Calculated properties

The (100) surface of gamma-CuBr in F-43m was studied in r²SCAN, where its surface energy equals 0.12 J/m².

The (001) face of Ni4 Sc3 Si4 in Immm (treated as non-magnetic) was studied in r2SCAN+rVV10, where its surface energy equals 1.98 J/m².

The (111) surface of OsGe2 in C2/m was studied in r²SCAN, where its surface energy equals 1.46 J/m².

Within r²SCAN, the (210) surface of MnSc2O4 in Fd-3m is found to have a surface energy of 1.64 J/m².

The (010) face of Sc5 Si1 Te5 in C2/m was studied in r2SCAN+rVV10, where its surface energy equals 0.54 J/m².

The (110) surface of AlMo4S8 in F-43m was studied in r²SCAN, where its surface energy equals 0.87 J/m².

The (112) surface of BeSnP2 in I-42d was studied in r²SCAN (remark: may be polar), where its surface energy equals 1.01 J/m².

The (010) surface of Fe13Si2 in P-1 was studied in r²SCAN, where its surface energy equals 2.22 J/m².

Within r2SCAN+U, the (0001) face of F6 Ni1 Pd1 in R3̄ is found to have a surface energy of 0.74 J/m².

The (310) face of Mg1 Sc2 Si2 in P4/mbm was studied in r²SCAN, where its surface energy equals 1.48 J/m².

Within r²SCAN, the (132) surface of Mg2HgTe3 in Imm2 is found to have a surface energy of 0.30 J/m².

Within r²SCAN, the (102̄) face of double perovskite Sr₂CaWO₆ in P2₁/c is found to have a surface energy of 1.20 J/m².